First-principles data

Q: What does r²SCAN give for orthorhombic V13Cr3 (space group Amm2, no. 38)?
A: The E_form is 0.01 eV per atom.

Q: What does r²SCAN+U+rVV10 give for rhombohedral Mn(OH)F (space group R3m, no. 160)?
A: The electron mass m* in the basal (ab) plane is 0.49 m_e and the electron effective mass along the c axis is 0.54 m_e.